LaMg6Ag6 (space group Immm) | DFT (r2SCAN) | imaginary dielectric function ε_2 (interband only) at 0.5 eV: 166 | imaginary dielectric function ε_2 (interband only) at 0.75 eV: 84 | imaginary dielectric function ε_2 (interband only) at 1 eV: 41 | imaginary dielectric function ε_2 (interband only) at 1.25 eV: 22 | imaginary dielectric function ε_2 (interband only) at 1.5 eV: 15 | imaginary dielectric function ε_2 (interband only) at 2 eV: 9.1
orthorhombic Pt₂ScSn (space group Pmmn, orthorhombic) | DFT (r2SCAN) | imaginary dielectric function ε_2 (interband only) at 3 eV: 14 | imaginary dielectric function ε_2 (interband only) at 5 eV: 9.9
Yb (space group Fm-3m) | DFT (r2SCAN) | imaginary dielectric function ε_2 (interband only) at 0.5 eV: 67 | imaginary dielectric function ε_2 (interband only) at 0.75 eV: 42 | imaginary dielectric function ε_2 (interband only) at 1 eV: 26 | imaginary dielectric function ε_2 (interband only) at 1.25 eV: 22 | imaginary dielectric function ε_2 (interband only) at 1.5 eV: 20 | imaginary dielectric function ε_2 (interband only) at 2 eV: 17
cubic Mn₄S₈Zn (space group F4̄3m, cubic) | DFT (r2SCAN) | imaginary dielectric function ε_2 (interband only) at 0.5 eV: 34 | imaginary dielectric function ε_2 (interband only) at 0.75 eV: 15 | imaginary dielectric function ε_2 (interband only) at 1 eV: 8.3 | imaginary dielectric function ε_2 (interband only) at 1.25 eV: 4.8 | imaginary dielectric function ε_2 (interband only) at 1.5 eV: 7.3 | imaginary dielectric function ε_2 (interband only) at 2 eV: 7.9